amorphous (Al₂O₃)₀.₄₂₉(HfO₂)₀.₂₈₆(SiO₂)₀.₂₈₆ / r2SCAN with HSE06's shift (remark: a learned potential made the glass) / calculated Tauc gap 6.023 eV / refractive index at 633 nm 1.725
amorphous Ge₄₃Sb₂₃Te₁₆Se₁₈ (at.%) / r2SCAN with HSE06's shift (remark: a learned potential made the glass; this method failed a lab check: Tauc gap, between like materials) / calculated Tauc gap 0.405 eV
amorphous (Al₂O₃)₀.₃₆₁(GeO₂)₀.₄₉(SrO)₀.₁₅ / r2SCAN with HSE06's shift (remark: a learned potential made the glass) / calculated Tauc gap 4.605 eV / refractive index at 633 nm 1.709
amorphous (Ta₂O₅)₀.₄₂₉(BaO)₀.₅₇₁ / r2SCAN with HSE06's shift (remark: a learned potential made the glass) / calculated Tauc gap 5.086 eV / refractive index at 633 nm 1.919
amorphous Ta59Nb36Ba5 oxide / r2SCAN with HSE06's shift (remark: a learned potential made the glass) / calculated Tauc gap 4.388 eV / refractive index at 633 nm 2.126
amorphous (Ta₂O₅)₀.₄₀₈(GeO₂)₀.₅₉₂ / r2SCAN with HSE06's shift (remark: a learned potential made the glass) / calculated Tauc gap 5.001 eV / refractive index at 633 nm 1.924
amorphous (Nb₂O₅)₀.₆₁₃(TiO₂)₀.₃₈₇ / r2SCAN with HSE06's shift (remark: a learned potential made the glass) / calculated Tauc gap 4.159 eV / refractive index at 633 nm 2.201
amorphous (Al₂O₃)₀.₂₉(TiO₂)₀.₂₇₁(ZrO₂)₀.₂₇₁(HfO₂)₀.₁₆₈ / r2SCAN with HSE06's shift (remark: a learned potential made the glass) / calculated Tauc gap 4.298 eV / refractive index at 633 nm 2.025
amorphous In₂₀As₈Te₇₂ (at.%) / r2SCAN with HSE06's shift (remark: a learned potential made the glass; this method failed a lab check: Tauc gap, between like materials) / calculated Tauc gap 0.734 eV
amorphous (Al₂O₃)₀.₃₂(Ta₂O₅)₀.₂₈(HfO₂)₀.₄ / r2SCAN with HSE06's shift (remark: a learned potential made the glass) / calculated Tauc gap 5.021 eV / refractive index at 633 nm 1.962
amorphous Ge₄₇Te₂₂Se₃₁ (at.%) / r2SCAN with HSE06's shift (remark: a learned potential made the glass; this method failed a lab check: Tauc gap, between like materials) / calculated Tauc gap 0.660 eV
amorphous Si53Mg23Y19B5 oxide / r2SCAN with HSE06's shift (remark: a learned potential made the glass) / calculated Tauc gap 6.397 eV / refractive index at 633 nm 1.657
amorphous (Al₂O₃)₀.₄₂₉(SiO₂)₀.₄₉₆(B₂O₃)₀.₀₇₅ / r2SCAN with HSE06's shift (remark: a learned potential made the glass) / calculated Tauc gap 6.217 eV / refractive index at 633 nm 1.575
amorphous (Al₂O₃)₀.₃₇(HfO₂)₀.₄₂₅(Y₂O₃)₀.₁₅₇(Sc₂O₃)₀.₀₄₇ / r2SCAN with HSE06's shift (remark: a learned potential made the glass) / calculated Tauc gap 5.728 eV / refractive index at 633 nm 1.890
amorphous (SiO₂)₀.₈₂₄(Y₂O₃)₀.₀₉₄(B₂O₃)₀.₀₈₂ / r2SCAN with HSE06's shift (remark: a learned potential made the glass) / calculated Tauc gap 7.021 eV / refractive index at 633 nm 1.542
amorphous Sb₂₇Te₅₀Se₂₃ (at.%) / r2SCAN with HSE06's shift (remark: a learned potential made the glass; this method failed a lab check: Tauc gap, between like materials) / calculated Tauc gap 0.736 eV
amorphous (In₂O₃)₀.₄₄₄(SnO₂)₀.₅₁₉(Ga₂O₃)₀.₀₃₇ / r2SCAN with HSE06's shift (remark: a learned potential made the glass) / calculated Tauc gap 2.138 eV / refractive index at 633 nm 2.103
amorphous Ge₃₀Te₇₀ (at.%) / r2SCAN with HSE06's shift (remark: a learned potential made the glass; this method failed a lab check: Tauc gap, between like materials) / calculated Tauc gap 0.578 eV
amorphous (Al₂O₃)₀.₃₇(HfO₂)₀.₆₃ / r2SCAN with HSE06's shift (remark: a learned potential made the glass) / calculated Tauc gap 5.782 eV / refractive index at 633 nm 1.905
amorphous (Al₂O₃)₀.₃₄₂(HfO₂)₀.₃₈₉(TiO₂)₀.₂₆₈ / r2SCAN with HSE06's shift (remark: a learned potential made the glass) / calculated Tauc gap 4.414 eV / refractive index at 633 nm 1.961
amorphous Al70Ta30 oxide / r2SCAN with HSE06's shift (remark: a learned potential made the glass) / calculated Tauc gap 4.967 eV / refractive index at 633 nm 1.844
amorphous Ge35S35Te30 / r2SCAN with HSE06's shift (remark: a learned potential made the glass; this method failed a lab check: Tauc gap, between like materials) / calculated Tauc gap 0.764 eV
amorphous (Al₂O₃)₀.₄₃(GeO₂)₀.₅₁₉(B₂O₃)₀.₀₅₂ / r2SCAN with HSE06's shift (remark: a learned potential made the glass) / calculated Tauc gap 4.729 eV / refractive index at 633 nm 1.704
amorphous Nb58Zr30Ti7Hf5 oxide / r2SCAN with HSE06's shift (remark: a learned potential made the glass) / calculated Tauc gap 4.239 eV / refractive index at 633 nm 2.222
amorphous Hf₀.₅₄Al₀.₄₆O₀.₈₁₂N₀.₆₃₈ / r2SCAN with HSE06's shift (remark: a learned potential made the glass) / calculated Tauc gap 3.735 eV / refractive index at 633 nm 2.220
amorphous Ge₂₂As₄₂Se₃₆ (at.%) / r2SCAN with HSE06's shift (remark: a learned potential made the glass; this method failed a lab check: Tauc gap, between like materials) / calculated Tauc gap 1.043 eV
amorphous Hf57Al38Ti5 oxide / r2SCAN with HSE06's shift (remark: a learned potential made the glass) / calculated Tauc gap 4.671 eV / refractive index at 633 nm 1.970
amorphous Al57Sr43 oxide / r2SCAN with HSE06's shift (remark: a learned potential made the glass) / calculated Tauc gap 4.843 eV / refractive index at 633 nm 1.692
amorphous Si₀.₉₁Ca₀.₀₉O₀.₇₂₈N₀.₇₈₈ / r2SCAN with HSE06's shift (remark: a learned potential made the glass) / calculated Tauc gap 4.853 eV / refractive index at 633 nm 1.801
amorphous (SiO₂)₀.₅₂₅(GeO₂)₀.₂₁₉(Al₂O₃)₀.₀₉₃(CaO)₀.₁₆₄ / r2SCAN with HSE06's shift (remark: a learned potential made the glass) / calculated Tauc gap 5.564 eV / refractive index at 633 nm 1.579
amorphous Si51B25Zn24 oxide / r2SCAN with HSE06's shift (remark: a learned potential made the glass) / calculated Tauc gap 5.146 eV / refractive index at 633 nm 1.534
amorphous Si₀.₇₆Al₀.₂₄O₁.₄₆₂N₀.₂₇₉ / r2SCAN with HSE06's shift (remark: a learned potential made the glass) / calculated Tauc gap 6.033 eV / refractive index at 633 nm 1.599